Simulation summary

At the HSE06+rVV10 on r2SCAN+rVV10 geometries level, one V atom on free-standing monolayer h-BN with a 21.8° tilt boundary of pentagons and heptagons, with N-N bonds (where it lands from above, in a periodic sheet of 96 atoms) (remark: the cell has a second, opposite boundary) shows an ε_HOMO relative to E_vac on the atom's side of -3.96 eV and a lowest unoccupied level relative to vacuum on the atom side of -1.91 eV.
At the hybrid DFT (HSE06) level, N_O-H complex near the a-Al₂O₃/a-In₃GaZn₂O₈ interface (z = 6.9 Å into amorphous In₃GaZn₂O₈, with z = 0 at interface 1) (remark: one site in one model) shows a total spin magnetisation in charge state +3 of 1 μB and a peak single-atom spin from Hirshfeld population analysis, on N, in the +3 charge state of 0.60 μB.
At the RPBE ΔSCF on r2SCAN+rVV10 geometries level, a surface Si atom (bonded to 4 Co and 2 Si, and to P of the adsorbate; 1.5 Å below the adsorbate-free surface's top heavy atom) beside reacted PCl3 (split into P (on Co and Si), 2 × Cl (on Si) and Cl (on Co and Si)) on bare CoSi2(111), ending in a Si-Co-Si trilayer (coverage 0.91 per nm²) (remark: its lab check passed, but had no case like this; other products may be lower) shows a BE(Si 2p3/2) relative to the Fermi edge with single-line experimental calibration of 99.65 eV and a Si 2p3/2 relative binding energy (substrate line set to zero) of 0.15 eV.
According to optB88-vdW//rev-vdW-DF2, *Ta(CH₃)₃Cl₂ decomposition to *Ta(CH₃)₂Cl₂ + *CH₃ over the Si-terminated (10-12) facet of TaSi₂ already covered by 6.5 I adatoms per nm² (1.53 nm² of surface per periodic cell) (remark: the same calculation in rev-vdW-DF2 missed its lab check on clean surfaces' barriers; the surface itself rearranges; the layer rearranges into a higher form than its reference, and a lower one may exist; the search may have missed a lower arrangement of the layer; only an estimate, as no saddle converged; it binds differently on the clean surface) has a difference in gas-referenced transition-state energy between the covered and clean surfaces (covered − clean) of 2.07 eV.
According to ωB97X-D3(BJ), gaseous Zr(NHtBu)(OMe)3⁻ (doublet, anion of: (tert-butylamido)trimethoxozirconium) (remark: the ion is at best metastable) has a Hirshfeld charge q(Zr) of 0.46 e, a Hirshfeld population charge on the tert-butylamido ligand of -0.35 e, a least positive Hirshfeld partial charge on a methoxide ligand of -0.39 e, a maximum Hirshfeld charge among the OMe ligands of -0.36 e, a Hirshfeld spin density on Zr of 0.78 and a stockholder spin population of the tert-butylamido ligand of 0.04.
According to HSE06 on r2SCAN geometries, an O atom (bonded to 3 Ga; 3.61 Å from the defect) (the lower in coupling of 2 such) at interstitial H (charge -1; as a hydroxyl; nearest metals Ga at 2.4 Å, Ga at 2.6 Å, Ga at 3.0 Å, Ga at 3.4 Å and Ga at 3.4 Å) in amorphous Ga2O3 (remark: such values missed their lab check; a learned potential made the glass; metals trap two of the electrons; includes a lasting rearrangement of the glass) has a nuclear quadrupole coupling constant C_Q of ¹⁷O of 5.78 MHz.
At the DFT-PBEsol level, the band of the bend of OH bonded to Si (mixed with the Si-O stretch of OH bonded to Si; the higher in wavenumber of 2 such; one mode per cell) at the reacting site before the step O-HfCl3* + NH3 → O-HfCl2(NH2)* + HCl (earlier: HfCl4 binds at O-H and loses Cl as HCl) on low-cristobalite SiO₂(101) (single-silanol coverage: 4.9 nm⁻²) (cell covering 1.6 square nanometres) (remark: not checked against measurements; rough, from few k-points) shows an absolute IR intensity A per cell (E ∥ surface, both directions summed) of 200 km/mol.
According to r2SCAN+rVV10, hexagonal wurtzite Al₀.₆₇Sc₀.₃₃N with a cation-site Si fraction of 2.08% and an anion-site C fraction of 2.08% (stress-free, Al₃₁Sc₁₆SiCN₄₇ SQS supercell, one configuration) has an average length of bonds to C of 1.966 Å.
At the DFT (r2SCAN) level, sphalerite-type AlN with In and La occupying 4.17% and 4.17% of the cation sublattice, respectively (stress-free, Al₄₄In₂La₂N₄₈ SQS supercell, one configuration) (remark: not checked against measurements) shows an energy difference from the wurtzite phase, E − E_wurtzite of 41.9 meV per formula unit.
According to binary-encounter-Bethe (BEB) theory on Hartree-Fock orbitals with an ωB97M-V threshold, gaseous PCl2(NEtMe) (name: dichloro(ethylmethylamino)phosphine) (remark: not checked against measurements) has a total electron ionization cross section at 10 eV of 0.101 Å².
According to RPBE on rescaled rev-vdW-DF2 geometries, inward carbon diffusion at Al₃Ta(110) (Al-terminated) (1.4 C atoms/nm², from the lowest-energy site within 2.15 Å below the surface to the lowest-energy site at a depth of 2.15–5 Å) (remark: not checked against measurements; a whole plane shifted sideways, so it may depend on the slab's size; a lower route may have been missed) has an overall energy barrier without zero-point correction of 2.49 eV.
At the ωB97M-V/SMD//B3LYP-D4 with no outer waters level, aqueous [Zr(C5H8NO4)(OH)3(H2O)] (distorted octahedral, singlet, ligand bound by 2 carboxyl O, protonated at amine N; ligand, in any protonation state: L-glutamate) shows a partial charge on Zr from IAO population analysis of 1.70 e, an intrinsic atomic orbital charge on the L-glutamate ligand of -0.43 e, a mean IAO partial charge on the OH ligands of -0.46 e, a net charge of the inner-sphere water molecule in the intrinsic atomic orbital basis of 0.11 e and an intrinsic atomic orbital (IAO) charge of the most positive hydrogen of 0.430 e.
According to PBE0-D3(BJ)/SMD//B3LYP-D4, the formation of P(O)(OH)₂(OGe(GeH₃)₃) and GeH₃(OH) from H₃PO₄ and Ge(GeH₃)₃(OGeH₃) in water (undissociated solutes at 1 mol L⁻¹ in pure water, no explicit solvent molecules) (remark: checked against only a few measurements) has a free-energy change ΔG from reactants to products at 25 °C of -20.5 kJ/mol.
According to harmonic transition-state theory on r2SCAN+rVV10//rev-vdW-DF2, HCHO* dissociation to CH₂* + O* on F/Mo(110) with 10.7 F atoms/nm² (1.12 nm² of surface per periodic cell) (remark: the same calculation in rev-vdW-DF2 missed its lab check on clean surfaces' barriers; the layer rearranges into a higher form than its reference, and a lower one may exist; the layer has a lower arrangement that the search missed) has a log10 k_fwd (s⁻¹) at 200 °C of 7.8, a log10 k_fwd (s⁻¹) at 300 °C of 8.8, a log10 k_fwd (s⁻¹) at 400 °C of 9.5 and a base-10 logarithm of the per-site reverse rate constant in s⁻¹ at 300 °C and unit coverages of -6.9.
According to r2SCAN+rVV10, ferroelectric orthorhombic (Pca2_1) Hf₀.₅Zr₀.₅O₂(111) sandwiched between short-circuited Ir(111) electrodes (6 cation planes thick, ordered alloy, fcc Ir strained to fit the film, abrupt single-domain model, polarization counted from cubic fluorite, polarized from bottom to top, with one O vacancy just above cation plane 4 from the bottom (by its place in the cubic fluorite), on a site that is threefold in the bulk, one per 45 Å², neutral cell, planes counted from the interface that the polarization points away from) (remark: not checked against measurements; the defect may be spread over several sites) has a mean net Bader charge on the cations of cation layer 1 of 2.56 e, a mean net Bader charge on the cations of cation layer 2 of 2.67 e, a mean net Bader charge on the cations of cation layer 3 of 2.68 e, a mean net Bader charge on the cations of cation layer 4 of 2.67 e, a mean net Bader charge on the cations of cation layer 5 of 2.67 e and a mean net Bader charge on the cations of cation layer 6 of 2.54 e.
According to PBEsol on HSE06 geometries, the Ca_Al-Ge_Al complex in 2H-aluminum nitride (charge +1, spin 1/2, about C1 symmetry, nucleus: Ge with 4 N at 1.81 to 1.88 Å, part of the defect, 5.25 Å from the atom with the most spin) (remark: the isotropic part lacks core polarization) has an isotropic component of the germanium-73 hyperfine tensor of -0.03 MHz and a ⁷³Ge axial hyperfine parameter b (defined by A∥ = a + 2b) of -0.07 MHz.
At the ωB97M-V//ωB97X-D3(BJ) level, the gas-phase electron-impact dissociative ionization WF₅(NiPr₂) + e⁻ → F⁺ + WF₄(NiPr₂) + 2e⁻ (remark: not checked against measurements) shows a thermodynamic threshold (T = 0 K) of 21.75 eV.
According to r2SCAN+rVV10, the etch step (*Ge)Ge(OH)3 + H(g) → *Ge• + GeH(OH)3(g) (H• breaking the last Ge-Ge back bond) on Ge(111) with one H bonded to every outermost Ge atom (simulation cell with a 1.25 nm² cross-section parallel to the surface) has a ZPVE correction to ΔE_rxn (separated products relative to separated reactants) of 0.19 eV.
At the binary-encounter-Bethe (BEB) theory on G0W0 levels//ωB97X-D3(BJ) level, gaseous W(vinyl)F5 (name: pentafluoro(vinyl)tungsten) (remark: not checked against measurements) shows a peak total electron-impact ionisation cross-section of 14.6 Å² and an electron impact energy at maximum σ_ion of 102 eV.
According to HSE06 on r2SCAN geometries, cubic BN (F-43m) doped with Si on 3.12% of the N sites (2.7×10²¹ cm⁻³) (ordered neutral dopants, r2SCAN lattice parameters of the pristine host, site symmetry 3m, spin-orbit coupling neglected) (remark: not checked against measurements; another form is close in energy, and other methods may prefer it) has an atom-projected weight of Si at the conduction band edge EC of 4.1 % and a CBM spin splitting (minority − majority) of 0.036 eV.
According to DFT (r2SCAN), interstitial hydrogen in amorphous indium titanium oxide (In:Ti = 5:1) (155-atom model no. 6) (remark: a learned potential made the glass; not checked against measurements; the RPA puts such levels lower in energy) has a charge transition level ε(+1/-1) below the CBM using the lowest-energy site of each charge state (-1 state restricted to the hydride) of -1.11 eV and a depth of the thermodynamic transition level ε(+1/-1) below the CBM, using the most stable site for each charge of -0.68 eV.
At the hybrid DFT (HSE06) level, Ni on Si's site in 3C-SiC (space group F-43m) (3C polytype, charge 0, spin 1, about Cs symmetry, nucleus: C with 4 Si at 1.88 to 1.89 Å, 4.76 Å from the atom with the most spin, mean of 2 alike) shows an A_iso(¹³C) of 4.91 MHz, a b(¹³C) (where A∥ = a + 2b) of 1.03 MHz, a net unpaired spin inside the atomic Voronoi polyhedron of 0.017 electrons, a s-projected spin magnetization within the atom's PAW sphere of 0.002 electrons and a Np↑ − Np↓ in the atom's PAW sphere of 0.009 electrons.
According to r2SCAN on HSE06 geometries, vanadium (V, which isn't a vacancy) on Ga's site in zinc-blende GaAs (space group F-43m) (charge -1, spin 3/2, about C3v symmetry, nucleus: As with 3 Ga at 2.42 to 2.44 Å and 1 V at 2.51 Å, 2.51 Å from the atom with the most spin, mean of 3 alike) has a CQ(⁷⁵As) of -95.6 MHz and a net unpaired spin inside the atomic Voronoi polyhedron of -0.010 electrons.
At the HSE06 ΔSCF on r2SCAN geometries level, the nearest metal to an H on metal at an O vacancy holding two H (charge 0) in amorphous InGaZnO₄ with a low mass density of 5.24 g cm⁻³ (remark: not checked against measurements; a learned potential made the glass; some sites include a lasting rearrangement of the glass) shows a site-averaged Ga 2p CLS (9 Ga sites, site BE minus mean Ga BE in the defect-free film) of 0.14 eV, a Ga 2p BE shift vs. the defect-free film's Ga mean (lowest of 9 Ga sites) of -0.10 eV, a Ga 2p core-level shift (CLS) from the mean Ga 2p BE of the defect-free film, maximum across the 9 sites that are Ga of 0.28 eV and a site-to-site variation (1σ) in the Ga 2p core-level shift across the 9 sites where the atom in question is Ga of 0.16 eV.